At the rev-vdW-DF2//r2SCAN+rVV10 level, the reaction Si(OH)(OtBu)3 → C12H27O4Si* + H* (by O-H scission, opening one of the surface's Si-O bonds; Si(OH)(OtBu)3 = tris(tert-butoxy)(hydroxy)silane) on methylated amorphous SiO2 with 2.8 × 10¹⁴ Si-CH3/cm² and 1.4 × 10¹⁴ OH/cm² (SiOCH model) (1.45 nm² surface unit cell) (remark: not checked against measurements; one patch of a glass that a learned potential made; the slab may have a lower form) shows an annealed-surface reaction energy, separated reactants to adsorbed products of -1.62 eV.
At the DLPNO-CCSD(T)/CBS//B3LYP-D4 plus ωB97M-V/SMD solvation level, the aqueous cleavage of the Si-H bond of Si(SiH3)(CH3)(OH)-H (a cluster model of silicon with carbon) by OH⁻ (3 additional explicit water molecules, 1 M etchant, associative mechanism) (remark: this method missed its lab check) shows a largest free energy barrier at 25 °C measured from the reactants or any preceding minimum of 66.1 kJ/mol and a log10 of the pseudo-first-order Eyring rate constant per bond in s⁻¹ at 25 °C and 1 mol/L etchant of 1.2.
According to r2SCAN+rVV10, the reaction SiH4(g) → SiH3* + H* (dissociative adsorption; SiH3 goes to the N atom and H to the Al atom) at two bonded surface atoms (bare Al and bare N) on bare AlN(10-10) (surface cell area 1.23 nm²) (remark: this method missed its lab check on barriers) has a barrier height referenced to the adsorbed state of 0.03 eV, a transition-state energy relative to the separated reactants of -0.51 eV and a reverse reaction barrier of 2.08 eV.
At the r2SCAN+rVV10 level, a slab model of the orthorhombic Pca21 Hf0.5Zr0.5O2 (010) surface (free-standing, 4 cation layers) (2 H2O adsorbed for every 27 Å² of each face, alternately stacked Hf and Zr planes, polar direction parallel to c) (remark: not checked against measurements) shows an effective coordination number (ECoN) of cation layer 1, counted from the surface (average of the two surfaces) of 6.8 and an effective coordination number (ECoN) of cation layer 2, counted from the surface (average of the two surfaces) of 6.8.